DFT results

[PBE+D3(BJ)] ordered W₀.₅Mo₀.₅Se₂ (P-6m2, hexagonal), neutral selenium vacancy (next to 3 Mo), 24-site supercell, all Δμ = 0 relative to the elemental phases: formation enthalpy = 3.2 eV
[PBEsol] lead molybdate (PbMoO₄) (C2/c, monoclinic), neutral oxygen vacancy, 24-site supercell, all Δμ = 0 relative to the elemental phases: formation enthalpy = 5.3 eV
[PET-OMAD-S (machine-learned potential)] ordered Sc₀.₂₅In₀.₂₅Al₀.₅N (P2/m, monoclinic), neutral antisite aluminum on the indium sublattice, 32-site supercell, all Δμ = 0 relative to the elemental phases: formation enthalpy = -3.0 eV
[r2SCAN] GeSiO4 (C2221), neutral Li interstitial, 24-atom cell, from the pure elements: formation enthalpy = 0.0 eV
[PBE] ScB7N8 (Cm), neutral N vacancy (site 5 of 8), 48-atom cell, from the pure elements (remark: doubtful: it includes the strain energy of another functional's geometry): formation enthalpy = 5.3 eV
[rev-vdW-DF2] 1T-PtSe2 (P-3m1), neutral Li interstitial, under +2.4% of biaxial strain in the (0001) plane, 27-atom cell, Se-rich: formation enthalpy = -1.0 eV
[PET-MAD-S 1.6 (machine-learned potential)] C49 hafnium disilicide, neutral carbon at an interstitial site, Hf-rich case, periodic cell with 30 atoms: formation enthalpy = 2.2 eV
[PBE] Hf1 N1 Ti1 (Cmmm, orthorhombic), neutral nitrogen vacancy (next to 2 Hf and 4 Ti), 24-site supercell, all Δμ = 0 relative to the elemental phases (remark: doubtful: it includes the strain energy of another functional's geometry): formation enthalpy = 4.4 eV
[PBEsol] Hf1 N3 Ti2 (I4/mmm, tetragonal), neutral nitrogen vacancy (next to 4 Hf and 2 Ti), 30-site supercell, all Δμ = 0 relative to the elemental phases: formation enthalpy = 3.4 eV
[BLYP] MgCu2-type SrAl2 (Fd-3m), neutral Sr vacancy, 24-atom cell, Al-rich (remark: doubtful: it includes the strain energy of another functional's geometry): formation enthalpy = 0.1 eV
[PBE+D3] ordered Mg₀.₇₅Zn₀.₂₅O (C2/m, monoclinic), neutral zinc vacancy, 32-site supercell, all Δμ = 0 relative to the elemental phases (remark: doubtful: it includes the strain energy of another functional's geometry): formation enthalpy = 5.7 eV
[MACE-MPA-0 (machine-learned potential)] magnesium metagermanate (MgGeO₃) (C2/m, monoclinic), neutral oxygen vacancy (site 3 of 3), 30-site supercell, all Δμ = 0 relative to the elemental phases: formation enthalpy = 3.8 eV
[PBEsol] C1 Ge1 Si2 (P3m1, trigonal), neutral carbon self-interstitial, 32-site supercell, all Δμ = 0 relative to the elemental phases (remark: doubtful): formation enthalpy = 1.2 eV
[PBE] S1 Se3 Ta1 W1 (P3m1, trigonal), neutral copper at an interstitial site, 24-site supercell, all Δμ = 0 relative to the elemental phases (remark: doubtful: it includes the strain energy of another functional's geometry): formation enthalpy = 0.9 eV
[PBEsol] Se1 Te2 Zn3 (P3m1, trigonal), neutral antisite selenium on the tellurium sublattice (site 2 of 4), 36-site supercell, all Δμ = 0 relative to the elemental phases: formation enthalpy = -0.5 eV
[optB86b-vdW] C3 Ti2 Zr1 (P-3m1, trigonal), neutral carbon vacancy (next to 6 Ti), 24-site supercell, all Δμ = 0 relative to the elemental phases (remark: doubtful: it includes the strain energy of another functional's geometry): formation enthalpy = 1.2 eV
[MACE-MPA-0 (machine-learned potential)] Mo4Se7S, neutral Se vacancy (site 1 of 3) in a sheet, 36-atom cell, from the pure elements: formation enthalpy = 2.3 eV
[r2SCAN+rVV10] Pb3HgSeTe3 (Amm2), neutral Te vacancy (next to 2 Hg and 4 Pb), 32-atom cell, from the pure elements (remark: doubtful: it includes the strain energy of another functional's geometry): formation enthalpy = 1.9 eV
[PET-OMat-S (machine-learned potential)] Ga2 In5 P7 (Cm, monoclinic), neutral phosphorus vacancy (site 1 of 4), 28-site supercell, all Δμ = 0 relative to the elemental phases: formation enthalpy = 2.3 eV
[MACE-MPA-0 (machine-learned potential)] K (Fm-3m), neutral K vacancy, 27-atom cell, from the pure elements: formation enthalpy = 0.2 eV; vs experiment: K (bcc, Im-3m): vacancy formation energy = 0.34 eV
[PBE] α-quartz silica, neutral oxygen vacancy, O-rich case, periodic cell with 27 atoms: formation enthalpy = 5.3 eV
[LDA] zirconium tribromide (ZrBr₃) (P6₃/mcm, hexagonal), neutral bromine vacancy, Zr-rich case, periodic cell with 24 atoms: formation enthalpy = 1.8 eV
[PBE] RuPt4 (I4/mmm), neutral Pt vacancy (next to 8 Pt and 4 Ru), 25-atom cell, Pt-rich: formation enthalpy = 1.5 eV
[PET-MAD-S 1.6 (machine-learned potential)] dhcp Pd (P63/mmc), neutral H interstitial, 36-atom cell, from the pure elements: formation enthalpy = 0.0 eV